Simulation summary

crystal & space group & system & theory & result & experimental value \\
\hline
orthorhombic Li4Cl3Br & Cmmm, orthorhombic & -3% [100] uniaxial strain, lateral dimensions fixed & vdW-DF2 & lowest q = 0 optical phonon frequency ν_opt (minus sign if imaginary) 91.04 cm⁻¹ & - \\
tetragonal Ni3Co3Cu2 & P4mm, tetragonal & - & SevenNet-l3i5 (machine-learned potential) & lowest q = 0 optical phonon frequency ν_opt (minus sign if imaginary) 139.5 cm⁻¹ & - \\
cubic AlY3P4 & Pm-3m, cubic & - & DFT-PBEsol & lowest q = 0 optical phonon frequency ν_opt (minus sign if imaginary) -132.4 cm⁻¹ & - \\
rhombohedral TaVO4 & R-3m, rhombohedral & - & DFT-r2SCAN & lowest q = 0 optical phonon frequency ν_opt (minus sign if imaginary) 56.92 cm⁻¹ & - \\
tetragonal InCuSe2 & P-4m2, tetragonal & - & PET-OMat-S (machine-learned potential) & lowest q = 0 optical phonon frequency ν_opt (minus sign if imaginary) 50.23 cm⁻¹ & - \\
trigonal LaF3 & P-3m1, trigonal & at p = 12 GPa & DFT-PBEsol & lowest q = 0 optical phonon frequency ν_opt (minus sign if imaginary) 72.06 cm⁻¹; relative permittivity ε_r (electronic contribution, averaged over directions) 2.613; polarization-averaged long-wavelength refractive index 1.617; optical anisotropy Δn (n_e − n_o) 0.022 & LaF3 (tysonite, P-3c1) at ambient pressure: refractive index = 1.6 (single crystal) \\
orthorhombic BiPbMnBa & Imm2, orthorhombic & - & MACE-MPA-0 (machine-learned potential) & lowest q = 0 optical phonon frequency ν_opt (minus sign if imaginary) 11.82 cm⁻¹ & - \\
monoclinic PtTi3Si4 & Pm, monoclinic & - & PET-OMAD-S (machine-learned potential) & lowest q = 0 optical phonon frequency ν_opt (minus sign if imaginary) 73.45 cm⁻¹ & - \\
monoclinic Sn2CGe & Cm, monoclinic & - & PET-MAD-S 1.6 (machine-learned potential) & lowest q = 0 optical phonon frequency ν_opt (minus sign if imaginary) 51.65 cm⁻¹ & - \\
rock-salt AgCl & Fm-3m, cubic & uniaxial strain ∥ [001]: +1.6% & DFT-PBE & lowest q = 0 optical phonon frequency ν_opt (minus sign if imaginary) 71.63 cm⁻¹; relative permittivity ε_r (electronic contribution, averaged over directions) 4.933; polarization-averaged long-wavelength refractive index 2.221; optical anisotropy Δn (n_e − n_o) -0.038 & unstrained AgCl (NaCl type, Fm-3m): electronic permittivity = 4 (infrared reflectivity oscillator fit); unstrained AgCl (halite structure, Fm-3m): refractive index = 2.06 (at 589 nm) \\
orthorhombic Ca2BaSb2 & Cmc21, orthorhombic & - & MACE-MPA-0 (machine-learned potential) & lowest q = 0 optical phonon frequency ν_opt (minus sign if imaginary) 51.09 cm⁻¹ & - \\
corundum-type Rh2O3 & - & +0.8% equibiaxial strain in (0001) & SevenNet-0+D3(BJ) (machine-learned potential) & lowest q = 0 optical phonon frequency ν_opt (minus sign if imaginary) 118.2 cm⁻¹ & - \\
orthorhombic TiHfCuP3 & Pmm2, orthorhombic & - & PET-OMat-S (machine-learned potential) & lowest q = 0 optical phonon frequency ν_opt (minus sign if imaginary) 63.51 cm⁻¹ & - \\
tetragonal InCsS2 & I4/mcm, tetragonal & - & MACE-MPA-0 (machine-learned potential) & lowest q = 0 optical phonon frequency ν_opt (minus sign if imaginary) 27.98 cm⁻¹ & - \\
cubic C & Fd-3m, cubic & -1% equibiaxial strain in (001) & PBE+D4 & lowest q = 0 optical phonon frequency ν_opt (minus sign if imaginary) 1323 cm⁻¹; relative permittivity ε_r (electronic contribution, averaged over directions) 5.807; polarization-averaged long-wavelength refractive index 2.410; optical anisotropy Δn (n_e − n_o) 0.029 & unstrained C (diamond, Fd-3m): electronic permittivity = 5.7 (from n squared), refractive index = 2.42 (at 514.5 nm); unstrained C (graphite, P63/mmc): size of the birefringence = 0.5 (single crystal) \\
Cs2TiCl6 & Fm-3m & at 6 GPa & DFT-PBE & lowest q = 0 optical phonon frequency ν_opt (minus sign if imaginary) 71.22 cm⁻¹ & - \\